DFT results

When the aqueous species Ru(C4H5NO4)(H2O)3⁺ (octahedral, doublet, ligand bound by 1 amine N and 2 carboxyl O; ligand, in any protonation state: L-aspartate) is calculated with ωB97M-V/SMD//B3LYP-D4 with no outer waters, the HOMO energy is -9.707 eV, the LUMO energy (may be a diffuse state) is -1.086 eV, the continuum solvation energy is -465.3 kJ/mol and the dipole moment (about the center of mass) is 20.54 D.
We ran ωB97M-V/SMD//B3LYP-D4 with no outer waters on the monoanion [AsO2(HO2)(OH)]⁻ in water solution (tetrahedral, singlet, ligand bound by 1 O, protonated at O; ligand, in any protonation state: peroxide) and found that its HOMO energy is -10.378 eV, its LUMO energy (may be a diffuse state) is 0.770 eV, its continuum solvation energy is -319.0 kJ/mol and its dipole moment (about the center of mass) is 7.51 D.
When the aqueous [Cu(CH2N5)(OH)(H2O)3] complex (square pyramidal, doublet, ligand bound by 1 ring N; ligand, in any protonation state: 5-aminotetrazolate) is calculated with ωB97M-V/SMD//B3LYP-D4 with no outer waters, the HOMO energy is -8.784 eV, the LUMO energy (may be a diffuse state) is -0.361 eV, the continuum solvation energy is -135.5 kJ/mol and the dipole moment is 3.18 D.
We ran ωB97M-V/SMD//B3LYP-D4 with no outer waters on aqueous [CdF3(H2O)2]⁻ (distorted trigonal bipyramidal, singlet) and found that its HOMO energy is -11.179 eV, its LUMO energy (may be a diffuse state) is 0.547 eV, its continuum solvation energy is -320.8 kJ/mol and its dipole moment (about the center of mass) is 5.56 D.
We ran ωB97M-V/SMD//B3LYP-D4 with no outer waters on aqueous-phase C2H2O4 (singlet, protonated at carboxyl O ×2; ligand, in any protonation state: oxalate) and found that its HOMO energy is -10.830 eV, its LUMO energy (may be a diffuse state) is 0.260 eV, its continuum solvation energy is -45.9 kJ/mol and its dipole moment is 4.28 D.
We ran ωB97M-V/SMD//B3LYP-D4 with no outer waters on [In(C2H8N2)2(H2O)2]³⁺ dissolved in water (octahedral, singlet, ligand bound by 4 amine N; ligand, in any protonation state: ethylenediamine) and found that its HOMO energy is -10.965 eV, its LUMO energy (may be a diffuse state) is 0.158 eV, its continuum solvation energy is -1723.9 kJ/mol and its dipole moment (about the center of mass) is 3.74 D.
We ran ωB97M-V/SMD//B3LYP-D4 with no outer waters on the aqueous [Ti(C3H3O4)2(OH)2(H2O)] complex (distorted octahedral, singlet, ligand bound by 3 carboxyl O, protonated at carboxyl O ×2; ligand, in any protonation state: malonate) and found that its HOMO energy is -10.658 eV, its LUMO energy (may be a diffuse state) is -0.007 eV, its continuum solvation energy is -186.1 kJ/mol and its dipole moment is 13.10 D.
We ran ωB97M-V/SMD//B3LYP-D4 with no outer waters on aqueous [Cu(OH)(H2O)5]²⁺ (octahedral, triplet) (remark: a ligand is largely a radical, so the oxidation state is only formal) and found that its HOMO energy is -11.189 eV, its LUMO energy (may be a diffuse state) is -2.342 eV, its continuum solvation energy is -944.0 kJ/mol and its dipole moment (about the center of mass) is 7.08 D.
When [Ru(CH5N)(H2O)5]³⁺ dissolved in water (octahedral, doublet, ligand bound by 1 amine N; ligand, in any protonation state: methylamine) is calculated with ωB97M-V/SMD//B3LYP-D4 with no outer waters, the HOMO energy is -10.667 eV, the LUMO energy (may be a diffuse state) is -1.700 eV, the continuum solvation energy is -1914.8 kJ/mol and the dipole moment (about the center of mass) is 2.35 D.
We ran ωB97M-V/SMD//B3LYP-D4 with no outer waters on aqueous [Au(C2H3N3)(H2O)]⁺ (linear, singlet, ligand bound by 1 ring N, protonated at ring N; ligand, in any protonation state: 1,2,4-triazole) and found that its HOMO energy is -10.183 eV, its LUMO energy (may be a diffuse state) is 0.635 eV, its continuum solvation energy is -269.9 kJ/mol and its dipole moment (about the center of mass) is 5.30 D.
When the aqueous [Ba(C4H4O6)(H2O)7] complex (distorted bicapped square antiprismatic, singlet, ligand bound by 2 alcohol OH and 1 carboxyl O, protonated at coordinated alcohol O ×2; ligand, in any protonation state: L-tartrate) is calculated with ωB97M-V/SMD//B3LYP-D4 with no outer waters, the HOMO energy is -9.754 eV, the LUMO energy (may be a diffuse state) is 0.329 eV, the continuum solvation energy is -337.1 kJ/mol and the dipole moment is 30.51 D.
When aqueous [Co(C2O4)(OH)(H2O)3]⁻ (octahedral, quartet, ligand bound by 2 carboxyl O; ligand, in any protonation state: oxalate) is calculated with ωB97M-V/SMD//B3LYP-D4 with no outer waters, the HOMO energy is -8.899 eV, the LUMO energy (may be a diffuse state) is 0.701 eV, the continuum solvation energy is -416.0 kJ/mol and the dipole moment (about the center of mass) is 13.15 D.